Simulation summary

r2SCAN+rVV10 predicts that a C atom (bonded to 3 H and N; one of 2 alike) of intact adsorbed HNMe2 on (101)-oriented α-cristobalite SiO₂ with 4.9 × 10¹⁴ surface F atoms/cm² (areal coverage of 0.61 per square nanometer) has a bond length C-H of 1.09 Å, a bond length C-N of 1.48 Å and a height above the adsorbate-free surface's top heavy atom of 1.2 Å.